Task: estimate the ωB97X-D3(BJ) result for gaseous TiCl4(thf) (name: tetrachloro(tetrahydrofuran)titanium).
Answer: θ<sub>max</sub>(Cl–Ti–O) 178 °